First-principles data

formula, space group, case, theory, remark, result, experiment
Ti₂ZrPb₃O₉, Cm, -, DFT-HSE06, -, ion-clamped dielectric constant 5.55; real part of the refractive index 2.36; birefringence magnitude 0.052; reflectance in the transparent region below the gap 0.163; electronic polarizability 29.1 Å³ per formula unit, -
Ba2CuWO6, I4/mmm, -, r2SCAN and HSE06, -, "ω_LO,max 746 cm^-1", -
Cr₅MgS₈, I4̄m2, at 600 K, DFT-r2SCAN, -, lattice component of thermal conductivity (κ_l) 5.6 W/(m·K); κ_L (isotopically pure) 5.6 W/(m·K); κ_lat (grain size 100 nm) 3.6 W/(m·K); lattice thermal diffusivity 2.6 mm²/s; volumetric heat capacity at constant volume 2.17 MJ/(m³ K); heat-capacity-weighted anharmonic phonon linewidth as a percentage of frequency 1.5, -
AuCsPSeS₂, C2/m, at 600 K, r2SCAN+rVV10, -, upper cut-off frequency enclosing 50% of the integrated spectral thermal conductivity κ(ω) 23 cm^-1; upper cut-off frequency enclosing 90% of the integrated spectral thermal conductivity κ(ω) 66 cm^-1, -
KMgPO₄·H₂O, Pmn2₁, electrons as charge carriers, r2SCAN with spin–orbit coupling, -, thermopower at 600 K for a doping level of 1e+18 cm⁻³ -488 μV/K; thermopower at 600 K for a doping level of 1e+19 cm⁻³ -293 μV/K; thermopower at 600 K for a doping level of 1e+20 cm⁻³ -120 μV/K, -
V3Te2, I4/mmm, -, r2SCAN+rVV10, -, formation enthalpy -0.26 eV per atom, -
titanite-type CaGe2O5, C2/c, electrons, r2SCAN with spin–orbit coupling, -, thermopower at 600 K for a doping level of 1e+18 cm⁻³ -452 μV/K; thermopower at 600 K for a doping level of 1e+19 cm⁻³ -258 μV/K; thermopower at 600 K for a doping level of 1e+20 cm⁻³ -96 μV/K, -
In₂Zn₂O₅, P6₃/mmc, -, DFT-HSE06, -, ion-clamped dielectric constant 3.95; real part of the refractive index 1.99; birefringence magnitude 0.040; reflectance in the transparent region below the gap 0.109; electronic polarizability 13.7 Å³ per formula unit, "In2Zn2O5 (phase not stated): refractive index = 2.4 (film, approximate value)"
InTe, R3m, at 300 K, r2SCAN+rVV10, -, ω at 50% κ_ph accumulation (100 nm grains) 38 cm^-1; ω at 90% κ_ph accumulation (100 nm grains) 65 cm^-1, -
ZnCdTe₂, I4̄2d, -, r2SCAN+rVV10 and r2SCAN, -, "max. thickness-shear k² 0.1 %; largest thin-film piezoelectric coefficient e_31,f 0.04 C m⁻²; highest piezoelectric harvester figure of merit 0 GPa", -
layered perovskite Ti₂La₂O₇, P2₁, hole-type charge carriers, HSE06 with spin–orbit coupling, "The holes are so heavy that they may hop rather than move in bands, which the calculation assumes", thermopower at 900 K for a doping level of 1e+18 cm⁻³ 816 μV/K; thermopower at 900 K for a doping level of 1e+19 cm⁻³ 618 μV/K; thermopower at 900 K for a doping level of 1e+20 cm⁻³ 420 μV/K; thermopower at 900 K for a doping level of 1e+21 cm⁻³ 224 μV/K, -
KZn4SbO7, P63mc, -, DFT-r2SCAN, -, vibrational contribution to the free energy at 50 K 60 meV per atom; vibrational contribution to the free energy at 100 K 58 meV per atom; vibrational contribution to the free energy at 200 K 46 meV per atom; vibrational contribution to the free energy at 298 K 27 meV per atom; vibrational contribution to the free energy at 600 K -70 meV per atom; vibrational contribution to the free energy at 1000 K -254 meV per atom, -
cubic Sn₂K₂O₃, -, electrons as charge carriers, r2SCAN with spin–orbit coupling, -, maximum power factor divided by relaxation time at 300 K 11 ×10¹⁰ W/(m K² s); maximum power factor divided by relaxation time at 600 K 34 ×10¹⁰ W/(m K² s); maximum power factor divided by relaxation time at 900 K 56 ×10¹⁰ W/(m K² s), -
CoMo₂B₂, Immm, -, DFT-r2SCAN, -, superconducting gap parameter Δ 0.026 meV; London penetration length 54 nm; coherence length 2100 nm; γ (with electron-phonon mass enhancement) 8.6 mJ/(K² mol of formula units); density of states at the Fermi level for both spins 0.54 per eV per atom; free-carrier plasma frequency 4.2 eV, -
InSc₂, P6₃/mmc, -, DFT-r2SCAN, "In frozen waves, with the same functional and other k-points, the mode nearest to the one at 104 cm⁻¹ lies at 90, so that frequency is doubtful", "frequency-pressure slope of the highest phonon mode 4.7 cm-1/GPa; −∂ln ν/∂ln V for the topmost phonon mode 1.42; lowest mode Grüneisen parameter γ_i, excluding modes below 50 cm-1 0.3; bulk modulus B 71 GPa", -
SrBi2O4, C2/m, at 300 K, r2SCAN+rVV10, -, lattice component of thermal conductivity (κ_l) 2.5 W/(m·K); κ_L (isotopically pure) 2.5 W/(m·K); κ_lat (grain size 100 nm) 2.0 W/(m·K); lattice thermal diffusivity 1.3 mm²/s; volumetric heat capacity at constant volume 1.97 MJ/(m³ K); heat-capacity-weighted anharmonic phonon linewidth as a percentage of frequency 4.2, -
suolunite (Ca2Si2O5(OH)2·H2O), Fdd2, -, DFT-r2SCAN, -, maximum longitudinal piezoelectric modulus e 0.82 C m⁻²; longitudinal piezoelectric d constant maximised over direction 6.4 pC/N; largest shear piezoelectric strain coefficient 5.0 pC/N; hydrostatic charge coefficient d_h (absolute value) 6.2 pC/N; longitudinal piezoelectric g constant maximised over direction 94.6 mV m/N; maximum thickness-mode electromechanical coupling coefficient k_t² 7.5 %, -
Cr₂NiBaO₈, R3̄, -, r2SCAN+U, without LO-TO splitting, ω_max(Γ) 951 cm^-1, -
SnMg₂GeP₄, I4̄, at 300 K, DFT-r2SCAN, -, lattice component of thermal conductivity (κ_l) 18 W/(m·K); κ_L (isotopically pure) 19 W/(m·K); κ_lat (grain size 100 nm) 7.0 W/(m·K); lattice thermal diffusivity 12 mm²/s; volumetric heat capacity at constant volume 1.55 MJ/(m³ K); heat-capacity-weighted anharmonic phonon linewidth as a percentage of frequency 0.72, -
Al5As3Se3, Pmm2, at 300 K, DFT-r2SCAN, -, ω at 50% κ_ph accumulation (100 nm grains) 83 cm^-1; ω at 90% κ_ph accumulation (100 nm grains) 144 cm^-1, -
GaTe, R3̄m, -, r2SCAN with spin–orbit coupling, "The undoped crystal's own electrons and holes change the coefficient by 10 μV/K or more up to 10¹⁸ per cm³ at 600 K and up to 10¹⁹ at 900 K, and the second set's often at heavier doping and lower temperature too. Those values, of which some even have their sign reversed, hang on the gap, and on giving electrons and holes the same relaxation time. r2SCAN usually makes a gap too narrow. HSE06 gives these bands a gap of 0.70 eV", "σ/τ (undoped, 300 K) 0.0016 ×10¹⁸ per Ω m s; σ/τ (undoped, 600 K) 0.14 ×10¹⁸ per Ω m s; σ/τ (undoped, 900 K) 0.76 ×10¹⁸ per Ω m s", -
RhCa₃O₆, R3̄, at 600 K, DFT-r2SCAN, -, "phononic part of the thermal conductivity for heat flow along the crystallographic a axis 3.8 W/(m·K); κ_L,b 3.8 W/(m·K); κ_lat (c axis) 3.3 W/(m·K)", -
ZrS3, Cmcm, holes, r2SCAN with spin–orbit coupling, "The undoped crystal's own electrons and holes change the coefficient by 10 μV/K or more up to 10¹⁸ per cm³ at 900 K, and the second set's often at heavier doping and lower temperature too. Those values hang on the gap, and on giving electrons and holes the same relaxation time. r2SCAN usually makes a gap too narrow. HSE06 gives these bands a gap of 1.82 eV", thermopower at 900 K for a doping level of 1e+18 cm⁻³ 733 μV/K; thermopower at 900 K for a doping level of 1e+19 cm⁻³ 567 μV/K; thermopower at 900 K for a doping level of 1e+20 cm⁻³ 371 μV/K; thermopower at 900 K for a doping level of 1e+21 cm⁻³ 183 μV/K, -
MoDyB₄, Pbam, at 600 K, DFT-r2SCAN, -, lattice component of thermal conductivity (κ_l) 13 W/(m·K); κ_L (isotopically pure) 14 W/(m·K); κ_lat (grain size 100 nm) 6.6 W/(m·K); lattice thermal diffusivity 3.7 mm²/s; volumetric heat capacity at constant volume 3.47 MJ/(m³ K); heat-capacity-weighted anharmonic phonon linewidth as a percentage of frequency 1.0, -